Simulation summary

formula	symmetry	method	mass per unit volume [g/cm³]	energy above the convex hull of competing phases [meV/atom]	energy of cohesion [eV per atom]
KNaO	Fddd	PBE	2.30	48	2.75